{"formula": "Mo0.5W0.5S2/PtTeS vdW heterojunction", "xc": "r²SCAN+rVV10 with HSE06 band edges", "conduction-band edge of the top layer above that of the bottom layer [eV]": 1.19}
{"formula": "Al2MoZn", "sg": "I4/mmm", "xc": "r²SCAN", "formation energy from the elements [eV/atom]": -0.30}
{"formula": "Ag (111) [Fm-3m] deposited on Ca2Ge (011) [Pnma], fit 2", "xc": "r²SCAN+rVV10 with HSE06 band edges", "remark": "this method failed a lab check: a barrier's change between two metals on one substrate", "Schottky barrier to the conduction band [eV]": 0.628, "Schottky barrier to the valence band [eV]": 0.0668}
{"formula": "MoSSe/In2Se3-tet vdW heterojunction", "xc": "r²SCAN+rVV10", "adhesion energy [meV Å⁻²]": 14.6, "vdW gap width [Å]": 3.53, "interfacial dipole step ΔV [eV]": 0.0128}
{"formula": "film of MoO3 (100) [Pnma] on CdSe (110) [F-43m]", "xc": "r²SCAN+rVV10 with HSE06 band edges", "valence-band edge of the film above that of the substrate [eV]": -2.45, "conduction-band edge of the film above that of the substrate [eV]": -0.639}
{"formula": "Sr2Ge (100) [Pnma]/Zr3GeO8 (001) [I-42m] junction", "xc": "r²SCAN+rVV10", "interface separation energy [J m⁻²]": 1.00, "shortest film–substrate distance [Å]": 2.40, "interface dipole barrier [eV]": -1.33}
{"formula": "R-3m BaTiF6(11-20) on I-42d CuGaS2(101)", "xc": "r²SCAN+rVV10 with HSE06 band edges", "valence-band edge of the film above that of the substrate [eV]": -5.52, "conduction-band edge of the film above that of the substrate [eV]": -1.06}
{"formula": "MoSeTe on Mo0.5W0.5Se2", "xc": "HSE06 with r²SCAN's spin-orbit shift", "calculated band gap of the bottom layer [eV]": 1.76, "calculated band gap of the top layer [eV]": 1.59}
{"formula": "La2Si2O7 (001) [P21/c]/La2O3 (0001) [P-3m1] junction", "xc": "r²SCAN+rVV10", "interface separation energy [J m⁻²]": 1.22, "shortest film–substrate distance [Å]": 2.17, "interface dipole barrier [eV]": 0.473}
{"formula": "Mg (0001) [P63/mmc]/ZrIr3 (111) [Pm-3m] junction", "xc": "r²SCAN+rVV10", "interface separation energy [J m⁻²]": 3.00, "shortest film–substrate distance [Å]": 2.54, "contact potential V_c [eV]": -0.900}
{"formula": "Ti2AlC (0001) [P63/mmc]/BN (110) [F-43m] junction", "xc": "r²SCAN+rVV10", "shortest film–substrate distance [Å]": 2.00, "interface dipole barrier [eV]": -0.551}
{"formula": "Y2BiO2 (001) [I4/mmm]/Li2CN2 (213) [I4/mmm] junction", "xc": "r²SCAN+rVV10", "shortest film–substrate distance [Å]": 2.41, "interface dipole barrier [eV]": 1.48}
{"formula": "AgGaS2 (101) [I-42d]/CdS (100) [F-43m] junction", "xc": "r²SCAN+rVV10", "interface separation energy [J m⁻²]": 0.651, "shortest film–substrate distance [Å]": 2.39, "interface dipole barrier [eV]": 0.234}
{"formula": "Pa-3 MgTe2(110) on Fm-3m NaCl(110), fit 2", "xc": "r²SCAN+rVV10 with HSE06 band edges", "valence-band edge of the film above that of the substrate [eV]": 3.92, "conduction-band edge of the film above that of the substrate [eV]": -1.03}
{"formula": "Cu3Au (100) [Pm-3m]/BeAl2O4 (101) [Pnma] junction, fit 2", "xc": "r²SCAN+rVV10", "shortest film–substrate distance [Å]": 1.92, "interface dipole barrier [eV]": 0.586}
{"formula": "O6RbSe2Y", "sg": "Pnma", "xc": "r²SCAN with HSE06's edges", "Φ_Bn (Al(001) contact, r2SCAN with HSE06 band edges) [eV]": 2.34, "hole Schottky barrier at the interface with aluminum (001) from r2SCAN using HSE06 band edges [eV]": 3.40}
{"formula": "Ibam SiSe2(010) on I-42d AgInS2(110)", "xc": "r²SCAN+rVV10 with HSE06 band edges", "valence-band edge of the film above that of the substrate [eV]": -0.329, "conduction-band edge of the film above that of the substrate [eV]": 0.874}
{"formula": "CaSe (100) [Fm-3m]/KTbS2 (10-14) [R-3m] junction", "xc": "r²SCAN+rVV10", "interface separation energy [J m⁻²]": 1.05, "shortest film–substrate distance [Å]": 2.82, "interface dipole barrier [eV]": 0.288}
{"formula": "Au (110) [Fm-3m] deposited on Sr2PdO3 (001) [Immm]", "xc": "r²SCAN+rVV10 with HSE06 band edges", "remark": "this method failed a lab check: a barrier's change between two metals on one substrate", "Schottky barrier to the conduction band [eV]": 0.800, "Schottky barrier to the valence band [eV]": 1.23}
{"formula": "R-3m Sb2Te3(0001) on Fm-3m BaF2(111)", "xc": "r²SCAN+rVV10", "interface separation energy [J m⁻²]": 0.300, "shortest film–substrate distance [Å]": 3.53, "interface dipole barrier [eV]": 0.193}
{"formula": "interface between Ni (111) and Hf-terminated orthorhombic perovskite-structured SrHfO3 (010)", "xc": "r²SCAN+rVV10 with HSE06 band edges", "Schottky barrier to the conduction band [eV]": 2.74}
{"formula": "RuAl (100) [Pm-3m]/AgCu2PS4 (010) [Pmn21] junction", "xc": "r²SCAN+rVV10", "remark": "this method failed a lab check: work of separation", "interface separation energy [J m⁻²]": 3.12}
{"formula": "Pd(111) on Mo2C(110) (ζ-Fe2N structure)", "xc": "r²SCAN+rVV10", "work of interfacial separation per unit area [J m⁻²]": 4.18, "effective work of adhesion min(W_sep, 2γ_metal) [J m⁻²]": 3.78, "θ_c [°]": 0, "interfacial spacing d [Å]": 1.79}
{"formula": "film of SiSe2 (010) [Ibam] on TiCoSb (110) [F-43m], fit 2", "xc": "r²SCAN+rVV10 with HSE06 band edges", "valence-band edge of the film above that of the substrate [eV]": -1.31, "conduction-band edge of the film above that of the substrate [eV]": -0.0556}
{"formula": "R-3m SnSb2Te4(0001) on R-3m B(10-11)", "xc": "r²SCAN+rVV10 with HSE06 band edges", "valence-band edge of the film above that of the substrate [eV]": -0.109, "conduction-band edge of the film above that of the substrate [eV]": -1.94}
{"formula": "MgZnO (Mg fraction 0.25)–ZnO heterointerface, pseudomorphic on In0.3125Al0.6875N(0001)", "xc": "HSE06 + spin-orbit coupling", "remark": "this method failed a lab check: barrier for holes", "valence-band edge of the first layer above that of the second layer [eV]": -0.195}
{"formula": "TiN (100) [Fm-3m] deposited on KPrS2 (10-14) [R-3m]", "xc": "r²SCAN+rVV10 with HSE06 band edges", "remark": "this method failed a lab check: a barrier's change between two metals on one substrate; 4f levels left out", "Schottky barrier to the conduction band [eV]": 0.289, "Schottky barrier to the valence band [eV]": 2.79}
{"formula": "AlGaN2 (100) [Pmc21] [wurtzite (11-20)]/Zn2PN3 (100) [Cmc21] junction", "xc": "r²SCAN+rVV10", "interface separation energy [J m⁻²]": 4.14, "shortest film–substrate distance [Å]": 1.94, "interface dipole barrier [eV]": 0.730}
{"formula": "YB2 (11-20) [P6/mmm] deposited on GeSe (100) [Pnma]", "xc": "r²SCAN+rVV10 with HSE06 band edges", "remark": "this method failed a lab check: a barrier's change between two metals on one substrate", "Schottky barrier to the conduction band [eV]": 0.642, "Schottky barrier to the valence band [eV]": 0.690}
{"formula": "Fm-3m Au(110) on Fm-3m ScN(100), fit 2", "xc": "r²SCAN+rVV10", "remark": "this method failed a lab check: work of separation", "interface separation energy [J m⁻²]": 1.30}
{"formula": "WSe2 on Mo0.25W0.75S2", "xc": "r²SCAN+rVV10 with HSE06 band edges", "conduction-band edge of the top layer above that of the bottom layer [eV]": 0.394}
{"formula": "Fm-3m ThN(100) on Fm-3m CaO(100)", "xc": "r²SCAN+rVV10", "remark": "this method failed a lab check: work of separation", "interface separation energy [J m⁻²]": 0.790}